Computed values

[r2SCAN+rVV10] ZrHTeBr (R3m): closest Zr–H contact distance = 2.12 angstrom, closest H–Br contact distance = 2.83 angstrom, closest Zr–Te contact distance = 2.89 angstrom
[r2SCAN] Cu11As3 (Amm2): closest Cu–Cu contact distance = 2.53 angstrom, closest Cu–As contact distance = 2.56 angstrom
[r2SCAN+U] BiFe2GaO6 (C2/c): closest Ga–O contact distance = 1.81 angstrom, closest Fe–O contact distance = 1.90 angstrom, closest Bi–O contact distance = 2.35 angstrom
[r2SCAN] La3Pt7Ga4 (C2/m): closest Pt–Ga contact distance = 2.51 angstrom, closest La–Pt contact distance = 3.01 angstrom
[r2SCAN] Zr2MoGe6 (C222): closest Ge–Ge contact distance = 2.66 angstrom, closest Mo–Ge contact distance = 2.67 angstrom, closest Zr–Ge contact distance = 2.73 angstrom
[r2SCAN] Lu4B3C4 (P-1): closest B–C contact distance = 1.46 angstrom, closest Lu–C contact distance = 2.20 angstrom
[r2SCAN+rVV10] Rb2MgNp2Se6 (C2/m): closest Mg–Se contact distance = 2.80 angstrom, closest Np–Se contact distance = 2.83 angstrom, closest Rb–Se contact distance = 3.42 angstrom
[r2SCAN] Rh8Ir (I4/mmm): closest Rh–Rh contact distance = 2.67 angstrom, closest Rh–Ir contact distance = 2.68 angstrom